Calculated properties

crystal, space group, functional, a-axis length [Å], lattice parameter b [Å], lattice parameter c [Å], density [g/cc], average distance from each atom to its closest neighbor [Å]
calcium tin bismuth oxide (CaSnBi₂O₈), No. 65, r2SCAN, 6.805, 7.135, 6.751, 7.139, 2.099